compound; symmetry; theory; remark; enthalpy of formation [eV atom⁻¹]
TaMn2B4; Immm, orthorhombic; WC; doubtful: it includes the strain energy of another functional's geometry; -0.61
Hf3Ge2SiN8; R3m, rhombohedral; WC; doubtful: it includes the strain energy of another functional's geometry; -1.10
Zn2WMoN4; P-6m2, hexagonal; SevenNet-0 (machine-learned potential); -; -0.20
CuAgSn; R-3m; PET-OMat-S (machine-learned potential); -; 0.06
ordered SnS0.2Se0.8; I4/m, tetragonal; DFT-LDA; doubtful: it includes the strain energy of another functional's geometry; -0.45
Be3PbS4; P-43m; MS-PBEl; -; -0.57
CaTaNO2; P4mm, tetragonal; SevenNet-l3i5 (machine-learned potential); -; -2.31
Ir2Ni12CuAg; Cmmm, orthorhombic; r²SCAN; -; 0.09